First-principles data

Sc₄Au₃In (space group R3̄m, no. 166), at 3 GPa by DFT-r2SCAN (remark: without LO-TO splitting) → highest Γ-point phonon frequency 230 1/cm